Simulation summary

According to PET-OMat-S (machine-learned potential), Tl3AsSe2S (Cm) has a maximum zone-centre vibrational frequency of the computational cell of 328.7 1/cm and an energy relative to the composition-weighted average of Tl3AsSe3 and Tl3AsS3 in their R3m forms of 0.583 meV/atom.